First-principles data

Crystal & Space group & Case & Functional & Remark & Result \\
\hline
adsorbed ClF$_3$ on bare Ti(0001) & - & coverage 0.84 per nm², reacted: split into Cl (on Ti) and 3 × F (on Ti), 3 Cl-F bonds opened & r2SCAN+rVV10 & this method missed its lab check; the slab's magnetism is unchecked; the slab's magnetism is probably much exaggerated & reactive adsorption energy from the gas (negative if exothermic) -18.81 eV \\
ferroelectric orthorhombic hafnium(IV) oxide & - & pair made of a H interstitial and a Sr substitutional on Hf, C1-symmetric defect with net charge -3 & DFT (r2SCAN) & - & average distance between the defect H atom and 2 neighboring Hf atoms 2.021 angstrom; total spin magnetic moment 0 Bohr magnetons \\
HfZrO4 & Pc & C on O's site next to F on O's site, polar orthorhombic phase, Hf and Zr in alternate (001) planes, charge -2, spin 1/2, on the O site with 1 Hf and 2 Zr at a mean 2.11 Å and the O site with 2 Hf and 2 Zr at a mean 2.19 Å, about C1 symmetry, nucleus: O with 2 Zr at 2.01 to 2.20 Å and 1 Hf at 2.08 Å, 2.2 Å from the atom with the most spin & hybrid DFT (HSE06) & - & ¹⁷O isotropic hyperfine coupling constant -5.72 MHz; axial component of the ¹⁷O hyperfine tensor, (A∥ − A$_{iso}$)/2 -3.93 MHz; eQV_zz/h at the ¹⁷O nucleus 1.96 MHz; electric field gradient asymmetry parameter 0.40; net spin within the atom's Voronoi cell 0.058 electrons; integrated s spin density inside the atomic PAW sphere 0.001 electrons \\
amorphous In-Ga-Zn-O (In:Ga:Zn = 4:2:3) & - & O atom (neighbours Ga at 1.87 Å (which has 5 O), Zn at 1.97 Å (4 O), In at 2.11 Å (6 O); 3.07 Å from the defect) at an O vacancy (charge 0; the missing O was bonded to 1 In, 1 Ga and 1 Zn; nearest metals In at 1.4 Å, Zn at 1.9 Å, Zn at 2.7 Å, Ga at 3.1 Å and In at 3.4 Å) & LAK with a full core hole on r2SCAN geometries & such values missed their lab check; a learned potential made the glass & ΔE$_{onset}$ (O K-edge XAS, relative to the same atom without the defect) -0.24 eV; centre-of-gravity shift of the O K-edge absorption spectrum with respect to the same atom in the defect-free cell 0.17 eV \\
initially bare amorphous InGaZnO4, after replacing 3.4 O per nm² by 2 F each & - & removal of one surface atom as GaF3(g), 1.16 nm² cell & HSE06//r2SCAN+rVV10 & not checked against measurements; a rebuilt layer, which a real surface needn't reach; an upper bound; one patch of a glass that a learned potential made & lowest removal energy found among the sites, with any ligands supplied by the surface 5.57 eV \\
transition state in the aqueous cleavage of the Si-Ge bond of Si(GeH3)3-GeH3 (a cluster model of SiGe) by HF with H3O⁺ & - & 3 further explicit waters, etchant at 1 mol/L, its parts already together, direct path with no adduct; at this point: Si-F forms, Si-Ge breaks and 3 H transfers & ωB97M-V/SMD//B3LYP-D4 & - & Wiberg bond order (WBO) of the silicon–germanium bond to the leaving group 0.12; q$_{IAO}$(central Si) 0.57 e; IAO partial charge of the leaving germanium atom -0.30 e; WBI of the forming Si–F bond 0.52 \\
amorphous oxide of Ga and Zn in the atomic ratio 1:5 & - & O atom (bonded to 1 Ga and 3 Zn; 2.76 Å from the defect) at interstitial H (charge -1; as a hydroxyl; nearest metals Zn at 2.3 Å, Zn at 2.3 Å, Ga at 2.4 Å, Zn at 2.4 Å and Zn at 2.6 Å) & DFT (r2SCAN) & not checked against measurements; a learned potential made the glass; it may ionize in a larger cell; metals trap two of the electrons, and in HSE06 such forms are almost never as stable as charge +1; without the cell's charged background, about 0.2 eV higher per unit of positive charge; with the core hole its sign may differ & initial-state O 1s core-level binding energy shift relative to the O average in the defect-free film 0.51 eV; initial-state ΔBE(O 1s) vs. the same atom without the defect -0.09 eV \\
amorphous In-Ga-Zn-O (In:Ga:Zn = 1:3:6) & - & O atom (neighbours Ga at 1.90 Å (which has 4 O), Zn at 1.97 Å (4 O), Zn at 2.02 Å (4 O), Zn at 2.09 Å (4 O); 1.88 Å from the defect) at an O vacancy (charge +2; the missing O was bonded to 1 Ga and 2 Zn; nearest metals Zn at 1.8 Å, Ga at 2.4 Å, Zn at 2.5 Å, Zn at 2.7 Å and Ga at 2.8 Å), broadened by 1 eV, energy scale aligned to the experimental peak of ZnO & r2SCAN with a full core hole & not checked against measurements; a learned potential made the glass; includes a lasting rearrangement of the glass & O K-edge σ$_{abs}$ at peak 1 of 2 1.32 Mb; O K-edge XAS intensity at the top of peak 2 of 2 (as a cross section) 0.66 Mb \\
gas-phase dissociative electron attachment e⁻ + SiMe3(NHtBu) → SiMe2(NHtBu) + CH3⁻ & - & - & CCSD(T)//ωB97X-D3(BJ) & not checked against measurements & thermochemical threshold at 0 K 3.83 eV \\
baddeleyite (zirconium(IV) oxide) & - & pair made of a Ti substitutional on Zr and a Ga substitutional on Zr, charge 0, spin 1/2, about C1 symmetry, nucleus: O with 3 Zr at 2.05 to 2.15 Å, 2.66 Å from the atom with the most spin & r2SCAN on HSE06 geometries & a lower, rearranged state exists; in a test radical the isotropic part was over 25% off the all-electron value & ¹⁷O isotropic hyperfine coupling constant -4.49 MHz; axial component of the ¹⁷O hyperfine tensor, (A∥ − A$_{iso}$)/2 -4.76 MHz \\
Os & P63/mmc & Cd on Os's site & DFT (r2SCAN) & not checked against measurements & solution energy of Cd relative to bulk Cd 2.62 eV \\
gas-phase reaction Ga(CF3)Cl2 → GaCl2 + CF3 & - & - & a collision-limit estimate on ωB97M-V//PBE0-D3(BJ) & not checked against measurements & common logarithm of an upper bound on the high-pressure-limit rate constant in s⁻¹ at 200 °C -12.0; common logarithm of an upper bound on the high-pressure-limit rate constant in s⁻¹ at 300 °C -6.6; common logarithm of an upper bound on the high-pressure-limit rate constant in s⁻¹ at 400 °C -2.9 \\
amorphous oxide of Ga and Zn in the atomic ratio 2:1 & - & Ga atom (bonded to 4 O; 3.17 Å from the defect) at interstitial H (charge -1; as a hydroxyl; nearest metals Ga at 2.5 Å, Zn at 2.5 Å, Zn at 2.5 Å, Ga at 3.0 Å and Ga at 3.0 Å) & DFT (r2SCAN) & not checked against measurements; a learned potential made the glass; metals trap two of the electrons; includes a lasting rearrangement of the glass; without the cell's charged background, about 0.2 eV higher per unit of positive charge; with the core hole its sign may differ & initial-state Ga 1s core-level binding energy shift relative to the Ga average in the defect-free film 0.40 eV; initial-state ΔBE(Ga 1s) vs. the same atom without the defect 0.06 eV \\
the transition state of the gas-phase ligand exchange Rh(hfac)(CO)2 + Al(CH3)2Cl → RhCl(CO)2 + Al(hfac)(CH3)2 & - & singlet path; hfac: hexafluoroacetylacetonate & ωB97X-D3(BJ) & - & magnitude of the imaginary vibrational frequency 55 1/cm; overall charge on the first reactant's atoms by Hirshfeld (stockholder) partitioning 0.23 e \\
amorphous phase of WO$_3$ & - & reaction W-O + HCl → W-Cl + H-O of one molecule with one W-O bond, at one 1.7 Å bond picked for a low transition state, with the attacked W bonded to 5 O, and the leaving O to 1 W, with the molecule beside it, before it reacts & r2SCAN+rVV10 & a learned potential made the glass; its cells are open ones, with large voids & W(attacked)–O(leaving) distance 1.70 angstrom; interatomic distance from the attacked W center to the Cl of the reacting molecule 3.11 angstrom; separation of the migrating hydrogen from the molecule-derived chlorine 1.29 angstrom; O···H distance (leaving atom to transferred atom) 3.15 angstrom \\
amorphous SiO$_2$ with an amorphous HfO$_2$ overlayer & - & O atom (bonded to 1 Si at 1.61 Å and 1 Hf at 1.99 Å with an angle of 133°; 3.3 Å from the defect's centre; 0.7 Å into the amorphous SiO2 from the interface) at interstitial H (charge -1; 2.3 Å into the amorphous SiO2 from the interface) in a stack & PBEsol ΔSCF on HSE06 geometries & atoms' shifts narrowly missed their lab check; one small model of the interface & O 1s core-level shift relative to the same atom in the defect-free structure -0.45 eV; initial-state part of the defect-induced O 1s BE shift (same atom, with vs. without the defect) -0.43 eV; screening part of the defect-induced O 1s core-level shift (same atom, with vs. without the defect) -0.02 eV \\